Calculated properties

IrTaSi(112) [Pnma] / r²SCAN / work function: 4.7 eV
CoLa₃C₃(103) [P4/mmm], no spin / GGA-PBEsol / work function: 2.6 eV
Mn2Fe2AlB4 [Immm], (010) surface / r²SCAN / work function: 4.0 eV
Au3AsSe4 [I-42m], (101) surface / r2SCAN+D4 / work function: 5.0 eV
Cr₂GeB(0001) [P6₃/mmc] / r²SCAN / work function: 5.0 eV
LiTaNb2N4 [Pmma], (211) surface / r²SCAN / work function: 4.1 eV
Al₂RhMn(100) [I4/mmm] / GGA-PBEsol / work function: 4.8 eV
AlFe₃Mn(102) [P2₁/c] / r²SCAN / work function: 4.6 eV
hollandite Ru₄KO₈(100) / r²SCAN / work function: 4.2 eV
hexagonal GaPtMn(101̄2) / r²SCAN / work function: 4.5 eV
Cr₂TiZrGe₂(101) [P2₁/m] / r²SCAN / work function: 3.9 eV
TiV2Co9 [P-3m1], (10-11) surface / r²SCAN / work function: 4.4 eV
BaB₆O(113) [P4/mmm] / r²SCAN / work function: 4.0 eV
CrBaS₂(001) [P4/nmm] / r²SCAN / work function: 3.1 eV
ThMn4Al8 [I4/mmm], (001) surface / r²SCAN / work function: 3.6 eV
WSi₂(102) [Pnma] / r²SCAN / work function: 4.5 eV [measured: WSi2 (I4/mmm): work function = 4.7 eV (300 K)]
L21 AlFeCo₂(110) / r²SCAN / work function: 4.8 eV
Ru₃PaB(100) [Pm3̄m] / r²SCAN / work function: 3.5 eV
ScZn2 [P63/mmc], (21-30) surface / r²SCAN / work function: 3.9 eV
CoAc₂N₂(001) [I4/mmm] / GGA-PBEsol / work function: 3.0 eV
Zn₃Hf(021) [Cmcm] / r²SCAN / work function: 4.7 eV
GaMn₃V₂(011̄1) [P3̄m1] / r²SCAN / work function: 3.8 eV
GaNi(110) [P2₁3], no spin / GGA-PBEsol / work function: 4.7 eV
SnHgGeAs₂(001) [Imma] / r2SCAN+rVV10 / work function: 4.8 eV
TiNbMn4Sb2 [P4/mmm], (112) surface / r²SCAN / work function: 4.1 eV
CoFeTiSi(110) [F4̄3m] / r²SCAN / work function: 4.3 eV
CuPd₂Ni₂(107) [I4/mmm] / r²SCAN / work function: 4.7 eV
Ca₅P₃(130) [Cmcm] / r2SCAN+rVV10 / work function: 2.5 eV
CoLa₂N₂(211) [I4/mmm] / r²SCAN / work function: 2.2 eV
Hf2TeSe [P-6m2], (11-22) surface / r²SCAN / work function: 3.3 eV
Cu₂Mn(132) [Cmme] / r²SCAN / work function: 4.6 eV
CrGe(210) [P2₁3] / r²SCAN / work function: 4.5 eV